Calculated properties

SrAu2In2 (Pnma, #62), geometry optimized at the r²SCAN level, axis convention b < a < c / PBEsol / ρλ along the a axis at constant λ 23.6 ×10⁻¹⁶ Ω m² / b-axis ρ₀λ figure of merit in the constant-mean-free-path approximation 14.4 ×10⁻¹⁶ Ω m² / ρ₀λ product along c (constant mean free path approximation) 26.0 ×10⁻¹⁶ Ω m² / ρλ product (constant mean free path, from the direction-averaged conductivity) 20.0 ×10⁻¹⁶ Ω m²
*IrCl(CO)2 → *Ir(CO)2 + *Cl over Ir(111) / optB88-vdW//rev-vdW-DF2 (remark: this method puts whole depositions too far uphill) / reaction energy for separately adsorbed reactants and products 0.15 eV
perovskite cell of 4 SrTiO3 units with 1 of its titanium atoms replaced by hafnium, epitaxial (001) film, +2% in-plane biaxial strain, P1 symmetry, axes a_pc ≤ b_pc / LDA (remark: not checked against measurements; for one orientation of the dopants; omits the quantum motion that keeps real SrTiO3 non-polar; includes local shifts around the defects) / mean Ti polar displacement along the a axis 0.104 Å / average Ti polar off-centering along b 0.104 Å / average Ti polar off-centering along c 0.031 Å
gaseous MoF5(NH2), name: amidopentafluoromolybdenum / ωB97X-D3(BJ) / ZPE 1.066 eV
4-layer-thick MoSe2 sheet with the atomic-plane sequence AbA BaB AcA CaC, sites labeled bottom to top, uppercase for anions and lowercase for cations / HSE06 on r2SCAN+rVV10 geometries (remark: not checked against measurements) / calculated bandgap energy 1.53 eV
amorphous In-Ga-O with In:Ga = 2:1, Ga atom (bonded to 5 O; 3.74 Å from the defect) at an O vacancy holding two H (charge +2; as one H on metal and a hydroxyl; the missing O was bonded to 3 In and 1 Ga; nearest metals In at 2.1 Å, Ga at 2.1 Å, In at 2.4 Å, In at 2.6 Å and In at 3.3 Å) / r²SCAN (remark: such values missed their lab check; a learned potential made the glass) / C_Q(⁷¹Ga) -13.9 MHz / quadrupolar asymmetry parameter η_Q 0.52
zinc-blende InP (F-43m, #216), nickel-on-indium substitution / r2SCAN+rVV10 with HSE06 band edges (remark: this method missed its lab check) / most positive stable charge 0.00 e / lowest stable defect charge state -1 e
2H-MoSe2 (space group P63/mmc) with V replacing 3.12% of the Mo atoms (5.0×10²⁰ cm⁻³), layered crystal in bulk form, neutral dopant superlattice, r2SCAN+rVV10 cell parameters of the undoped host, SOC excluded / LAK on r2SCAN+rVV10 geometries (remark: not checked against measurements) / Fermi level position below the VBM in a rigid-band model of the undoped host with the same number of holes 0.244 eV / density of states at the Fermi energy for a rigid-band model of the pristine host with equal hole density 3.2e+21 per eV per cm³
clean (110) facet of W, tetrakis(ethylmethylamido)hafnium adsorbed on a full inhibitor layer of pyridine (bound by pyridine → C5H4N* + ½ H2; 4.7 per nm²), less one molecule per cell,, slab cell with a surface area of 1.48 nm² / rev-vdW-DF2//r2SCAN+rVV10 (remark: not checked against measurements) / molecular E_ads, negative for exothermic adsorption -0.94 eV
dissociation of SiI3OC(CH3)(CHC(CH3)(O))* into acac* and SiI3* on Si-terminated CoSi2(111), acac: acetylacetonate / r2SCAN+rVV10//rev-vdW-DF2 (remark: the same calculation in rev-vdW-DF2 missed its lab check; a lower, chelated state may have been missed; only an estimate, as no saddle converged) / activation energy from the adsorbed reactant 0.75 eV
a-InGaZnO (In:Ga:Zn = 5:1:3), In atom (bonded to 6 O; to 5 O without the defect; 2.60 Å from the defect) at an O vacancy (charge +2; the missing O was bonded to 3 In and 1 Ga; nearest metals In at 2.3 Å, In at 2.3 Å, Ga at 2.5 Å, In at 2.6 Å and In at 3.4 Å) / HSE06 on r2SCAN geometries (remark: such values missed their lab check, which had only other elements; a learned potential made the glass) / ¹¹⁵In NMR quadrupolar coupling parameter C_Q -250 MHz
amorphous Si3N4 with 4.3 NH2 and 4.3 NH per nm², reaction [C2H3O2]* + Hf(OiPr)4 → OiPr* + [C2H3O2]Hf(OiPr)3 (Hf(OiPr)4 = tetraisopropoxohafnium) at a full inhibitor layer of acetic acid (bound by AcOH + NH2* → C2H3O2* + NH3; 4.3 per nm²), less one molecule per cell,, 1.16 nm² cell / r2SCAN+rVV10 (remark: not checked against measurements; crowded by its periodic images; from a constrained structure, not a true saddle; its edge-sharing tetrahedra may be unusually reactive; one patch of a glass that a learned potential made; the slab has a lower form) / surface reaction barrier starting from the adsorbed state 2.00 eV
monoclinic (P21/c) HfO2 with Al on 6.25% of the cation sites and compensating vacancies on 1.56% of the O sites, clamped to the polar phase's (111) plane at 0% biaxial strain, in its own lowest orientation, one quasi-random Hf30Al2O63 cell / HSE06 on r2SCAN+rVV10 geometries (remark: not checked against measurements; the monoclinic phase is strongly distorted) / energy referenced to the polar Pca21 film -14.8 meV per formula unit
the gas-phase reaction Nb((CH3)3CN)(N(CH3)2)3 → Nb((CH3)3CN)(CH3NCH2)(N(CH3)2) + HN(CH3)2 / CCSD(T)//PBE0-D3(BJ) (remark: the same calculation in ωB97M-V missed its lab check on main-group barriers; the saddle lies below the separated products) / activation enthalpy of an individual reaction step at 298 K 146.1 kJ mol⁻¹
Sc–Ni pair (neutral atoms, isolated), minimum-energy electronic state among those found / scalar-relativistic r2SCAN / HOMO energy at 1.8 Å -3.47 eV
the aqueous cleavage of the Si-O bond of Si(CH3)3-OSi(OH)3 (a cluster model of a silylated oxide or low-k film) by water (helped by acetic acid), 3 further explicit waters, etchant at 1 mol/L, direct path with no adduct / ωB97M-V/C-PCM//B3LYP-D4 (remark: this method missed its lab check) / ΔG_RC relative to isolated reactants (T = 25 °C) 19.8 kJ mol⁻¹ / Gibbs energy of the transition state relative to the separated reactants (Si-O forms, Si-O breaks and H transfer, 25 °C) 97.8 kJ/mol / G_rel of the product complex (25 °C, reference: infinitely separated reactants) 29.7 kJ mol⁻¹
gas-phase dissociative ionization e⁻ + SnCl3(OtBu) → SnCl2(OtBu) + Cl⁺ + 2 e⁻ / B2GP-PLYP-D3(BJ)//ωB97X-D3(BJ) (remark: not checked against measurements) / thermochemical threshold at 0 K 16.44 eV
Cl adsorbed on clean Pd(110), coverage 9.3 nm⁻², A = 0.86 nm² per surface cell / r2SCAN+rVV10 (remark: a rebuilt layer, which a real surface needn't reach; its electronic state is in doubt; r2SCAN+rVV10's magnetism here may be an artefact) / mean Bader charge before the modification, lifted surface Pd bonded to 4 Cl of the added atoms -0.02 e / final mean Bader charge on lifted surface Pd with 4 bonds to added Cl 0.68 e / mean Pd–Pd back-bond length before modification (intact bonds, lifted surface Pd bonded to 4 added Cl) 2.752 Å / average length of the intact Pd–Pd back bonds after surface modification, for a lifted surface Pd bonded to 4 added Cl 3.331 Å
gas-phase reaction HfEt4 → HfHEt3 + C2H4 / r2SCAN-D4//PBE0-D3(BJ) (remark: not checked against measurements) / enthalpy change of the reaction at 298 K 132.8 kJ mol⁻¹
a-InGaZnO (In:Ga:Zn = 2:1:1), In atom (bonded to 5 O; to 4 O without the defect; 2.91 Å from the defect) at an O vacancy holding two H (charge +2; as one H on metal and a hydroxyl; the missing O was bonded to 3 In and 1 Zn; nearest metals Zn at 1.8 Å, In at 2.1 Å, In at 2.4 Å, In at 2.4 Å and Ga at 3.8 Å) / r²SCAN (remark: not checked against measurements; a learned potential made the glass; without the cell's charged background, about 0.2 eV higher per unit of positive charge; with the core hole its sign may differ) / initial-state indium 1s core-electron binding energy minus its mean value in the film without defects 0.44 eV / initial-state ΔBE(In 1s) vs. the same atom without the defect 0.24 eV
Mn substituted for Ti at the (011) twin boundary in TiSi2 (C54 structure), 0.88 solutes/nm², a < b < c setting / LDA + Landauer transport (remark: the same calculation in r2SCAN missed its lab check on pure metals' clean boundaries; the solute hardly binds there; the solute's site lies off the boundary plane; what a magnetic solute adds depends strongly on the functional; the functionals differ on the solute's moment; may not be converged; its magnetic state is unsure) / RA_doped − RA_clean 0.282 fΩ m² / specific resistance 1.08 fΩ m² / mean electron reflectivity 39.7 % / specific Landauer conductance (per unit area) 0.3683 ×10¹⁵ S/m²
dissociative (e,2e) ionization of gas-phase BCl(OH)2 to OH⁺ and neutral BCl(OH) / CCSD(T)//ωB97X-D3(BJ) (remark: not checked against measurements) / thermochemical threshold at 0 K 19.21 eV
(10-10) surface of fluorinated wurtzite-type ZnO, 11.9 F atoms/nm², reaction Zn* + 2 F* + 2 NH3(g) → Zn vacancy + ZnF2(NH3)2(g) at a top Zn atom (originally bonded to 4 F and 1 O), A = 1.34 nm² per surface cell / ωB97M-V//r2SCAN+rVV10 (remark: not checked against measurements; the surface is metastable, as it has a lower form) / ΔE_rxn per atom removed (overall reaction) 0.94 eV
clean (100) surface of TiN, C atom (bonded to H, C and N, and to Ti of the surface; one of 2 alike) of intact adsorbed pyridine, surface concentration Γ = 0.86 nm⁻² / PBEsol ΔSCF on r2SCAN+rVV10 geometries (remark: its lab check passed, but had no case like this) / Fermi-referenced C 1s XPS binding energy calibrated to a single measured peak 285.03 eV
gas-phase dissociation GaBr3(thf) → GaBr2(thf) + Br, thf: tetrahydrofuran / B2GP-PLYP-D3(BJ)//ωB97X-D3(BJ) (remark: not checked against measurements) / bond dissociation energy (BDE) at 0 K 3.88 eV
Al-terminated θ-CuAl2(100) with 15.6 O atoms per nm², deposited at random and annealed, 2 samples averaged, outermost atomic plane 1.09 Å from the next (Al) plane at cleavage, simulation cell area 115 Å² / r²SCAN (remark: not checked against measurements; the bare face reconstructs in this cell) / k∥-conserving fraction of electron reflection 0.50 / share of reflected electrons that change band 0.43
reaction RhCp(CO)2* → Rh(cyclo[CCHCHCHCH])(CO)2* + H* on Rh(111) precovered with 5.7 NH per nm², lateral cell area: 1.57 nm² / harmonic transition-state theory on optB88-vdW//rev-vdW-DF2 (remark: the same calculation in rev-vdW-DF2 missed its lab check on clean surfaces' barriers; may be too fast, as any rise to the separated fragments isn't counted) / log10 of the forward rate constant in s⁻¹ at 200 °C -0.7 / log10 of the forward rate constant in s⁻¹ at 300 °C 1.6 / log10 of the forward rate constant in s⁻¹ at 400 °C 3.3 / log10 γ (reaction probability per gas-phase collision with the surface, no blocking by the layer, 300 °C) 0.0
aqueous speciation reaction [ZrF3(OH)(H2O)4] + HF = [ZrF4(H2O)4] + H2O / ωB97M-V/SMD//B3LYP-D4 with 12 explicit outer waters plus a DLPNO-CCSD(T) correction found without them (remark: not checked against measurements, and ωB97M-V/SMD's mean absolute error on binding constants is 1.8 log units) / log10(K_eq) at T = 25 °C 8.6
Zn2SiO4 in the amorphous state, reaction Si-O + H2O → Si-OH + H-O of one molecule with one Si-O bond, one representative site: d(Si–O) = 1.66 Å, attacked Si neighbors 4 O, leaving O neighbors 2 Si + 1 Zn, ∠Si–O–X = 120°, 121° from this bond / rev-vdW-DF2 on r2SCAN+rVV10 geometries (remark: barely checked against measurements; a learned potential made the glass; other bonds change too; probably about 0.2 eV too low, to judge by coupled cluster on molecules; the search is unsure in glasses with a metal; the highest of 2 saddles; includes a lasting rearrangement of the glass) / TS energy (relative to the isolated molecule and bare glass) 1.61 eV
Al(N(CH3)2)2Br/Al3Ti(110) (Al-terminated) / RPBE//rev-vdW-DF2 (remark: the same calculation in rev-vdW-DF2 missed its lab check on binding energies) / harmonic free energy of adsorption at 10 Pa and 200 °C 0.27 eV / harmonic free energy of adsorption at 10 Pa and 300 °C 0.59 eV / harmonic free energy of adsorption at 10 Pa and 400 °C 0.91 eV
Si (Fd-3m, #227), N interstitial at the interstitial-type Frank partial dislocation, Burgers vector 1/3⟨111⟩, line along ⟨110⟩, fault plane (111), core structure: 5/7 ring, with every atom fourfold, one defect per 15.4 Å of line / r²SCAN / d_min(N–X) in bulk, X = any neighboring atom, charge state 0 1.72 Å / Lowdin charge of N, bulk defect in charge state 0 -0.94 e / Hirshfeld magnetic moment of N in the bulk in charge state 0 0.04 μB / ΔV_rel (bulk, q = 0) 4.6 Å^3
LuB2C (Pbam, #55), geometry optimized at the r²SCAN level, axis convention c < a < b / r2SCAN + spin-orbit coupling / ballistic-limit conductance per cross-sectional area, current crossing the (001) plane 0.522 ×10¹⁵ S/m² / ballistic-limit conductance per cross-sectional area, current crossing the (100) plane 0.374 ×10¹⁵ S/m² / ballistic-limit conductance per cross-sectional area, current crossing the (010) plane 0.300 ×10¹⁵ S/m² / ballistic-limit conductance per cross-sectional area, current crossing the (110) plane 0.370 ×10¹⁵ S/m² / ballistic-limit conductance per cross-sectional area, current crossing the (101) plane 0.488 ×10¹⁵ S/m² / ballistic-limit conductance per cross-sectional area, current crossing the (011) plane 0.479 ×10¹⁵ S/m²